Computed values

With PBEsol on r2SCAN+rVV10 geometries, we obtain for a free-standing slab model of the anatase (I41/amd) TiO2 (100) surface containing 8 cation layers (cell: 2×1, cell area: 72 Å², HF uptake: 7 per face per cell) (remark: not checked against measurements; these methods wrongly put other TiO2 phases below rutile) a total energy minus the energies of bulk rutile (P42/mnm) and isolated HF at 0 K of -347.8 meV per cation and a relative energy of the corresponding bulk phase (bulk rutile, P42/mnm, taken as zero) of -63.4 meV per cation.